{"formula": "BaSr4CaO6", "sg": "C2/m", "xc": "a calculation of effective masses (r²SCAN on HSE06's structure, without spin-orbit coupling)", "mean hole mass in r2SCAN [mₑ]": 2.03, "density-of-states mass of the electrons [mₑ]": 0.77, "electron mass in the lightest direction [mₑ]": 0.43, "electron mass in the heaviest direction [mₑ]": 0.86, "electrons' distance to the next band at their edge [eV]": 1.73, "density-of-states mass of the holes [mₑ]": 3.93}
{"formula": "Ba2TiO4", "sg": "I4/mmm", "xc": "a calculation of effective masses (r²SCAN on HSE06's structure, without spin-orbit coupling)", "mean hole mass in r2SCAN [mₑ]": 1.45, "density-of-states mass of the electrons [mₑ]": 2.03, "electron mass in the lightest direction [mₑ]": 0.49, "electrons' distance to the next band at their edge [eV]": 0.97, "density-of-states mass of the holes [mₑ]": 3.66, "hole mass in the lightest direction [mₑ]": 1.00}
{"formula": "MgZnO2", "sg": "Pmc21", "xc": "a calculation of effective masses (r²SCAN on HSE06's structure, without spin-orbit coupling)", "mean hole mass in r2SCAN [mₑ]": 2.86, "density-of-states mass of the electrons [mₑ]": 0.30, "electron mass in the lightest direction [mₑ]": 0.30, "electron mass in the heaviest direction [mₑ]": 0.32, "electrons' distance to the next band at their edge [eV]": 4.09, "density-of-states mass of the holes [mₑ]": 5.94}
{"formula": "In2SeS", "sg": "R3m", "xc": "DFT (r2SCAN)", "mean hole mass in r2SCAN [mₑ]": 0.35, "density-of-states mass of the electrons [mₑ]": 0.15, "electron mass in the lightest direction [mₑ]": 0.11, "electron mass in the heaviest direction [mₑ]": 0.18, "electrons' distance to the next band at their edge [eV]": 1.94, "density-of-states mass of the holes [mₑ]": 0.80}
{"formula": "K2ZnO2", "sg": "Ibam", "xc": "a calculation of effective masses (r²SCAN on HSE06's structure, without spin-orbit coupling)", "mean hole mass in r2SCAN [mₑ]": 5.36, "density-of-states mass of the electrons [mₑ]": 0.39, "electron mass in the lightest direction [mₑ]": 0.35, "electron mass in the heaviest direction [mₑ]": 0.45, "electrons' distance to the next band at their edge [eV]": 3.49, "density-of-states mass of the holes [mₑ]": 7.77}
{"formula": "NaTlO2", "sg": "R-3m", "xc": "a calculation of effective masses (r²SCAN on HSE06's structure, without spin-orbit coupling)", "mean hole mass in r2SCAN [mₑ]": 2.70, "density-of-states mass of the electrons [mₑ]": 0.26, "electron mass in the lightest direction [mₑ]": 0.26, "electron mass in the heaviest direction [mₑ]": 0.30, "electrons' distance to the next band at their edge [eV]": 4.79, "density-of-states mass of the holes [mₑ]": 5.40}
{"formula": "CaMg5P4", "sg": "P-3m1", "xc": "a calculation of effective masses (r²SCAN on HSE06's structure, without spin-orbit coupling)", "mean hole mass in r2SCAN [mₑ]": 0.44, "density-of-states mass of the electrons [mₑ]": 2.23, "electron mass in the lightest direction [mₑ]": 0.33, "electron mass in the heaviest direction [mₑ]": 15.77, "electrons' distance to the next band at their edge [eV]": 0.47, "density-of-states mass of the holes [mₑ]": 0.64}
{"formula": "K2NiF4-type Ca2GeO4", "sg": "I4/mmm", "xc": "a calculation of effective masses (r²SCAN on HSE06's structure, without spin-orbit coupling)", "mean hole mass in r2SCAN [mₑ]": 1.42, "density-of-states mass of the electrons [mₑ]": 0.45, "electron mass in the lightest direction [mₑ]": 0.40, "electron mass in the heaviest direction [mₑ]": 0.62, "electrons' distance to the next band at their edge [eV]": 1.45, "density-of-states mass of the holes [mₑ]": 2.99}
{"formula": "CdAs2O6", "sg": "P-31m", "xc": "a calculation of effective masses (r²SCAN on HSE06's structure, without spin-orbit coupling)", "mean hole mass in r2SCAN [mₑ]": 2.21, "density-of-states mass of the electrons [mₑ]": 0.29, "electron mass in the lightest direction [mₑ]": 0.28, "electron mass in the heaviest direction [mₑ]": 0.33, "electrons' distance to the next band at their edge [eV]": 3.12, "density-of-states mass of the holes [mₑ]": 8.61}
{"formula": "SrBi2O4", "sg": "I4/mmm", "xc": "a calculation of effective masses (r²SCAN on HSE06's structure, without spin-orbit coupling)", "mean hole mass in r2SCAN [mₑ]": 1.20, "density-of-states mass of the electrons [mₑ]": 0.46, "electron mass in the lightest direction [mₑ]": 0.26, "electron mass in the heaviest direction [mₑ]": 1.60, "electrons' distance to the next band at their edge [eV]": 2.99, "density-of-states mass of the holes [mₑ]": 2.49}
{"formula": "Ac4O5Te", "sg": "P-3m1", "xc": "a calculation of effective masses (r²SCAN on HSE06's structure, without spin-orbit coupling)", "mean hole mass in r2SCAN [mₑ]": 0.98, "density-of-states mass of the electrons [mₑ]": 0.49, "electron mass in the lightest direction [mₑ]": 0.45, "electron mass in the heaviest direction [mₑ]": 0.72, "electrons' distance to the next band at their edge [eV]": 1.49, "density-of-states mass of the holes [mₑ]": 2.41}
{"formula": "LiScO2", "sg": "I41/amd", "xc": "a calculation of effective masses (r²SCAN on HSE06's structure, without spin-orbit coupling)", "mean hole mass in r2SCAN [mₑ]": 1.55, "density-of-states mass of the electrons [mₑ]": 0.89, "electron mass in the lightest direction [mₑ]": 0.56, "electron mass in the heaviest direction [mₑ]": 2.33, "electrons' distance to the next band at their edge [eV]": 1.22, "density-of-states mass of the holes [mₑ]": 5.56}